Calculated properties

OH-terminated amorphous SiO2 (4.1 OH nm⁻²), pentakis(dimethylamido)tantalum adsorbed on a full inhibitor layer of acetic acid (bound by AcOH + OH* → C2H3O2* + H2O; 3.4 per nm²), 1.45 nm² supercell by r²SCAN+rVV10 (remark: one patch of a glass that a learned potential made; the slab has a lower form) → shortest Ta–O distance between the molecule and an inhibitor (Ta in the molecule, O in the inhibitor) 2.48 angstrom, vertical position of the precursor's Ta atom relative to the topmost non-hydrogen atom of the unperturbed layer, positive above 1.0 angstrom, net QTAIM (Bader) charge of the adsorbed species 0.01 e